| Compound | Symmetry | Case | Functional | Minimum optical phonon frequency ω<sub>min</sub> at the Γ point (imaginary modes negative) [1/cm] |
|---|---|---|---|---|
| RhV | Cmmm, orthorhombic | biaxially strained by +3% in the (100) plane | HISS | 137.9 |
| Sn<sub>5</sub>GeSi<sub>3</sub>C<sub>3</sub> | Cm, monoclinic | - | CHGNet 0.3.0 (machine-learned potential) | 37.29 |
| Ru<sub>3</sub>HfB | Pm-3m, cubic | - | LDA | 133.2 |
| PtCo<sub>2</sub>Fe | P4/mmm, tetragonal | - | PBEsol | 133.7 |